* single Fe atom inserted into an amorphous SiCN:H network with 39 at.% H, cell average, taking the minimum-energy configuration from each cell: HSE06 on r2SCAN geometries (remark: not checked against measurements; the glass is a bond-switching model; charge or spin leaves the guest in some cells; an electronic state is unsure; this method may prefer other sites; inside a band) transition level above valence band (+3/+2) -1.07 eV
* zincblende gallium arsenide, O-vacancy pair (O_As–V_As), μ_tot(q = +1) = 1 μB, μ_tot(q = 0) = 0 μB, q = +1 in a metastable atomic configuration: HISS (remark: one charge is never the lowest (negative U); this method missed its lab check) transition level above valence band (+1/0) 0.60 eV, transition level below conduction band (+1/0) 1.12 eV
* zincblende gallium antimonide, Rh replacing Ga: DD-RSH-CAM (remark: an unsure finite-size correction; spin-orbit coupling matters here, and is left out; less sure for a partly filled d or f shell; a charge may not be stable) transition level above valence band (-1/-2) 0.88 eV, transition level below conduction band (-1/-2) 0.14 eV
* zincblende cadmium telluride [F-43m], Ru replacing Cd, total magnetic moment 4 μB for q = 0 and 3 μB for q = -1: r2SCAN (remark: this method missed its lab check) transition level above valence band (0/-1) 0.91 eV, transition level below conduction band (0/-1) 0.26 eV